First-principles data

r2SCAN+rVV10 run on Sc3Sb2S (P-3m1) finished: Sb EFG V_zz = -1.00 10²¹ V/m², asymmetry parameter of the electric field gradient at the antimony site = 0.00, highest ¹²¹Sb NQR frequency = 4.00 MHz
r²SCAN run on MgPd6Tl (Fm-3m) finished: theoretical density = 11.31 g/cm^3, energy relative to the most stable decomposition products = 30 meV atom⁻¹, crystal binding energy relative to isolated atoms = 3.88 eV per atom, DOS at E_F = 0.89 per eV per atom
the bands' velocities (r2SCAN, with PBEsol's spin-orbit correction) run on Ta4GaC2 (Cmcm) finished: ħω_p (r2SCAN, incl. any SOC correction) = 3.04 eV
GW (G0W0@r2SCAN) run on CaSb4Te7 (P-3m1), start: r²SCAN finished: calculated bandgap energy = 0.7 eV